First-principles data

formula  system  theory  remark  result
Ag(111)/Si(111) interface with C on the Si site  1.95×10¹⁴ per cm²  r2SCAN  an idealized interface; this method failed its lab check  segregation energy from bulk Si -0.14 eV; n-SBH shift relative to the undoped interface -0.06 eV
trigonal Ti2O(0001) on rhombohedral Fe2O3(0001)  -  r2SCAN+rVV10  this method failed a lab check: work of separation  interface separation energy 4.47 J/m²
NaTaO3(120)–Ir(111) interface  -  r2SCAN+rVV10  this method failed a lab check: a work of adhesion's change between two substrates  work of interfacial separation per unit area 0.84 J/m²; adhesion work (no more than twice the surface energy of the metal) 0.84 J/m²; Young–Dupré contact angle 135 deg
orthorhombic NbB(010)/hexagonal CdS(10-10) contact  -  r2SCAN+rVV10 with HSE06 band edges  this method failed a lab check: a barrier's change between two metals on one substrate  electron barrier height -0.19 eV; hole barrier height 2.38 eV
cubic Laves phase ScNi2(110) on cubic In2O3(110)  -  r2SCAN+rVV10  -  shortest film–substrate distance 1.97 Å; potential step due to the interface dipole -0.46 eV
Nb3In on Ge(111)  -  r2SCAN with HSE06 band edges  this method failed its lab check  electron barrier height 0.50 eV; hole barrier height 0.16 eV
film of rhombohedral RbDyS2(10-14) on ferroelectric orthorhombic HfO2(110)  -  r2SCAN+rVV10 with HSE06 band edges  4f levels left out  VBM of RbDyS2 relative to HfO2 2.16 eV; CBM of RbDyS2 relative to HfO2 -0.74 eV
R-3m SrSn2As2(0001) on Pnma PtSi(101)  -  r2SCAN+rVV10  -  interface separation energy 1.39 J/m²; shortest film–substrate distance 2.64 Å; junction contact potential -1.41 eV
V2Ga5 on InGaAs2(001)  -  r2SCAN  -  interfacial energy 0.94 J/m²
CoSn2 on a GaAs(100) substrate  -  r2SCAN with HSE06 band edges  this method failed its lab check  electron barrier height 0.70 eV; hole barrier height 0.53 eV
hexagonal CrSb(10-11) on tetragonal BaS3(100)  -  r2SCAN+rVV10  -  shortest film–substrate distance 2.31 Å; potential step due to the interface dipole -0.49 eV
cubic NiAl(110) on cubic LaSn3(110)  -  r2SCAN+rVV10  -  interface separation energy 1.66 J/m²; shortest film–substrate distance 2.66 Å; junction contact potential 1.49 eV
Ti2Ga on a SiGe(100) substrate  -  r2SCAN with HSE06 band edges  this method failed its lab check  electron barrier height 0.42 eV; hole barrier height 0.61 eV
fluorite-type NiSi2(111) on trigonal ZrS2(0001)  -  r2SCAN+rVV10  this method failed a lab check: work of separation  interface separation energy 0.98 J/m²
orthorhombic RuAs2(010) on tetragonal SrAu2O4(100)  -  r2SCAN+rVV10  -  interface separation energy 1.91 J/m²; shortest film–substrate distance 1.78 Å; potential step due to the interface dipole -0.43 eV
monolayer GaSe on an Ag(100) electrode  -  r2SCAN+rVV10  -  Wad (unrelaxed) 0.507 J/m²; interfacial separation d_int 2.779 Å; contact work function 4.303 eV; vacuum level change (sheet-covered minus bare surface) -0.388 eV
Pm-3m YZn(110) on P6/mmm NbAu2(10-11)  -  r2SCAN+rVV10  -  interface separation energy 3.24 J/m²; shortest film–substrate distance 2.53 Å; junction contact potential -1.19 eV
I4/mmm MoSi2(110) on R-3c Fe2O3(0001)  -  r2SCAN+rVV10 with HSE06 band edges  this method failed a lab check: a barrier's change between two metals on one substrate  electron barrier height 1.08 eV; hole barrier height 2.36 eV
α-FeSi2 on Si(111), with segregated Ir  -  r2SCAN  -  interfacial energy 0.93 J/m²
film of orthorhombic LaAsTe(001) on tetragonal AlInAs2(001) [zincblende (100)]  -  r2SCAN+rVV10 with HSE06 band edges  -  CBM of LaAsTe relative to AlInAs2 -1.10 eV
Ag(Au) solid solution  -  r2SCAN  -  concentration derivative of the stacking fault energy 0.282 mJ/m² per at.%; γSF of the pure metal 18.212 mJ/m²; solute misfit volume 0.170 Å3
B-terminated TiB2(0001)–Al(111) interface  -  r2SCAN+rVV10  -  work of interfacial separation per unit area 3.39 J/m²; adhesion work (no more than twice the surface energy of the metal) 2.06 J/m²; Young–Dupré contact angle 0 deg; equilibrium interface separation deq 2.03 Å
largely disordered BeIr/a-HfO2 gate stack, with 4.5 O/nm² at the interface  -  r2SCAN  a learned potential made the glass  vacuum work function of the separated metal slab 4.963 eV
Pmn21 Ag3PS4(010) on P-3m1 Ag2BaS2(0001)  -  r2SCAN+rVV10 with HSE06 band edges  -  VBM of Ag3PS4 relative to Ag2BaS2 0.03 eV; CBM of Ag3PS4 relative to Ag2BaS2 0.34 eV
triclinic In4Sn3O12(01-1) on cubic ZrO2(111)  -  r2SCAN+rVV10  -  interface separation energy 2.33 J/m²; shortest film–substrate distance 2.05 Å; potential step due to the interface dipole -0.04 eV
a-LaPO4 in contact with GaN  -  dielectric-dependent PBE0  a learned potential made the glass  calculated gate dielectric bandgap 7.495 eV
substitutional In on the Si site at the C49-TiSi2(010)/Si(001) interface  1.69×10¹⁴ per cm²  r2SCAN  a nearly equal site gives another shift; an idealized interface; this method failed its lab check  Schottky barrier height for electrons, φBn 0.56 eV; Schottky barrier height for holes 0.22 eV
CoSi on a Si(111) substrate, with As segregation  -  r2SCAN  -  interfacial energy 1.48 J/m²
P4/mmm MnPt(110) on P63/mmc GaS(0001)  -  r2SCAN+rVV10  this method failed a lab check: work of separation  interface separation energy 0.73 J/m²
crystalline Mo3VC4/a-ZrO2 gate stack  -  r2SCAN with HSE06 band edges  a learned potential made the glass; doubtful  hole barrier height 3.665 eV
P42/mnm IrO2(101) on P21/c ZrO2(110)  -  r2SCAN+rVV10 with HSE06 band edges  this method failed a lab check: a barrier's change between two metals on one substrate  electron barrier height 2.56 eV; hole barrier height 2.64 eV
Sc2Pt on diamond(111)  -  r2SCAN with HSE06 band edges  this method failed its lab check  electron barrier height 4.18 eV; hole barrier height 1.11 eV